Simulation summary

hexagonal RbNaHg<sub>4</sub> intermetallic (P6/mmm)
functional: DFT (r2SCAN)
mean Bader atomic volume of rubidium: 30.4 Å3
mean Bader atomic volume of sodium: 10.4 Å3
mean Bader atomic volume of mercury: 35.7 Å3

trigonal LaPdBr (lanthanum palladium bromide) (P-3m1)
functional: r2SCAN+rVV10
mean Bader atomic volume of lanthanum: 22.4 Å3
mean Bader atomic volume of palladium: 24.5 Å3
mean Bader atomic volume of bromine: 40.4 Å3

trigonal Zn<sub>5</sub>Se<sub>4</sub>S (P3m1)
functional: DFT (r2SCAN)
mean Bader atomic volume of zinc: 14.3 Å3
mean Bader atomic volume of selenium: 30.4 Å3
mean Bader atomic volume of sulfur: 27.8 Å3

orthorhombic Rh<sub>2</sub>In<sub>3</sub> intermetallic (Immm)
functional: DFT (r2SCAN)
mean Bader atomic volume of rhodium: 19.8 Å3
mean Bader atomic volume of indium: 18.0 Å3

Ca3Ce2HfN6 (C2/m)
functional: DFT (r2SCAN)
mean Bader atomic volume of calcium: 12.3 Å3
mean Bader atomic volume of cerium: 16.3 Å3
mean Bader atomic volume of hafnium: 11.2 Å3
mean Bader atomic volume of nitrogen: 16.0 Å3

ScRuRhGa (F-43m)
functional: DFT (r2SCAN)
mean Bader atomic volume of scandium: 9.3 Å3
mean Bader atomic volume of ruthenium: 18.6 Å3
mean Bader atomic volume of rhodium: 18.6 Å3
mean Bader atomic volume of gallium: 12.8 Å3

orthorhombic SrPtCu intermetallic (Imma)
functional: DFT (r2SCAN)
mean Bader atomic volume of strontium: 17.1 Å3
mean Bader atomic volume of platinum: 24.3 Å3
mean Bader atomic volume of copper: 15.9 Å3

monoclinic CsFeZrSe<sub>3</sub> (cesium iron zirconium selenide) (P2<sub>1</sub>/m)
functional: r2SCAN+rVV10
mean Bader atomic volume of cesium: 36.3 Å3
mean Bader atomic volume of iron: 13.6 Å3
mean Bader atomic volume of zirconium: 13.8 Å3
mean Bader atomic volume of selenium: 32.7 Å3

tetragonal Hf<sub>2</sub>Co<sub>2</sub>Pt<sub>2</sub>ZnAl (P-4m2)
functional: DFT (r2SCAN)
mean Bader atomic volume of hafnium: 12.4 Å3
mean Bader atomic volume of cobalt: 14.5 Å3
mean Bader atomic volume of platinum: 24.2 Å3
mean Bader atomic volume of zinc: 12.4 Å3
mean Bader atomic volume of aluminum: 7.2 Å3

Nb3Se3S (P63/m)
functional: DFT (r2SCAN)
mean Bader atomic volume of niobium: 14.0 Å3
mean Bader atomic volume of selenium: 26.3 Å3
mean Bader atomic volume of sulfur: 19.5 Å3

tetragonal Mg<sub>2</sub>TiFeRh<sub>4</sub> intermetallic (P4/mmm)
functional: DFT (r2SCAN)
mean Bader atomic volume of magnesium: 4.9 Å3
mean Bader atomic volume of titanium: 9.4 Å3
mean Bader atomic volume of iron: 11.3 Å3
mean Bader atomic volume of rhodium: 20.7 Å3

Y6RhBi2 (P-62m)
functional: r2SCAN+rVV10
mean Bader atomic volume of yttrium: 20.3 Å3
mean Bader atomic volume of rhodium: 41.1 Å3
mean Bader atomic volume of bismuth: 44.2 Å3

tetragonal Co<sub>2</sub>Pd<sub>2</sub>AsP (P4mm)
functional: DFT (r2SCAN)
mean Bader atomic volume of cobalt: 10.0 Å3
mean Bader atomic volume of palladium: 15.5 Å3
mean Bader atomic volume of arsenic: 14.6 Å3
mean Bader atomic volume of phosphorus: 12.7 Å3

orthorhombic BaIrAl<sub>2</sub> intermetallic (Cmcm)
functional: DFT (r2SCAN)
mean Bader atomic volume of barium: 29.0 Å3
mean Bader atomic volume of iridium: 40.5 Å3
mean Bader atomic volume of aluminum: 13.3 Å3

orthorhombic TbCd<sub>3</sub> intermetallic (Cmcm)
functional: DFT (r2SCAN)
mean Bader atomic volume of terbium: 19.3 Å3
mean Bader atomic volume of cadmium: 24.6 Å3

orthorhombic BaNi<sub>10</sub>P<sub>6</sub> (barium nickel phosphide) (Cmce)
functional: DFT (r2SCAN)
mean Bader atomic volume of barium: 23.3 Å3
mean Bader atomic volume of nickel: 10.9 Å3
mean Bader atomic volume of phosphorus: 15.4 Å3

tetragonal Ba<sub>2</sub>Pd<sub>4</sub>Sn<sub>3</sub>Sb (barium palladium tin antimonide) (P-4m2)
functional: DFT (r2SCAN)
mean Bader atomic volume of barium: 26.2 Å3
mean Bader atomic volume of palladium: 23.6 Å3
mean Bader atomic volume of tin: 24.3 Å3
mean Bader atomic volume of antimony: 26.6 Å3

tetragonal Ni<sub>2</sub>FeGa intermetallic (P4/mmm)
functional: DFT (r2SCAN)
mean Bader atomic volume of nickel: 12.0 Å3
mean Bader atomic volume of iron: 10.8 Å3
mean Bader atomic volume of gallium: 11.9 Å3

monoclinic K<sub>2</sub>LiNpSe<sub>4</sub> (potassium lithium neptunium selenide) (P2/m)
functional: r2SCAN+rVV10
mean Bader atomic volume of potassium: 21.3 Å3
mean Bader atomic volume of lithium: 4.1 Å3
mean Bader atomic volume of neptunium: 19.8 Å3
mean Bader atomic volume of selenium: 38.2 Å3

triclinic C<sub>17</sub>H<sub>10</sub>ClF<sub>4</sub>N<sub>3</sub> (P-1)
functional: r2SCAN+rVV10
mean Bader atomic volume of carbon: 8.4 Å3
mean Bader atomic volume of hydrogen: 6.4 Å3
mean Bader atomic volume of nitrogen: 16.5 Å3
mean Bader atomic volume of chlorine: 29.8 Å3
mean Bader atomic volume of fluorine: 15.7 Å3

Th6Cd7 (Pbam)
functional: DFT (r2SCAN)
mean Bader atomic volume of thorium: 29.5 Å3
mean Bader atomic volume of cadmium: 24.1 Å3

orthorhombic Sc<sub>2</sub>CrSbO<sub>8</sub> (Cmmm)
functional: r2SCAN+U
mean Bader atomic volume of scandium: 8.2 Å3
mean Bader atomic volume of chromium: 6.6 Å3
mean Bader atomic volume of antimony: 9.2 Å3
mean Bader atomic volume of oxygen: 12.8 Å3

orthorhombic Rb<sub>2</sub>KCdF<sub>5</sub> (rubidium potassium cadmium fluoride) (Immm)
functional: DFT (r2SCAN)
mean Bader atomic volume of rubidium: 25.6 Å3
mean Bader atomic volume of potassium: 22.8 Å3
mean Bader atomic volume of cadmium: 13.6 Å3
mean Bader atomic volume of fluorine: 17.2 Å3

rhombohedral BaNi<sub>4</sub>Sb<sub>2</sub> (barium nickel antimonide) (R-3m)
functional: DFT (r2SCAN)
mean Bader atomic volume of barium: 28.5 Å3
mean Bader atomic volume of nickel: 12.9 Å3
mean Bader atomic volume of antimony: 26.3 Å3